DFT results

Q: What does DFT (r2SCAN) give for Ba1 Ir1 O6 Rh1 (P312)?
A: The K/G is 2.80, the longitudinal wave speed cL is 4.63 km/s, the transverse elastic wave velocity vt is 2.28 km/s, the Debye velocity is 2.56 km/s, the Debye characteristic temperature is 309 K and the lower limit of lattice thermal conductivity is 0.84 W m-1 K-1.

Task: estimate the r²SCAN+rVV10 result for C18H12N6O4Zn (C2).
Answer: in-plane electron mass 8.5 m₀, electron density-of-states effective mass 7.9 m₀, NC (300 K) 5.6e+20 cm^-3, energy offset of the second conduction band from the first 0.03 eV, hole effective mass mp* 8.5 m₀ and effective hole mass in the layer plane 12 m₀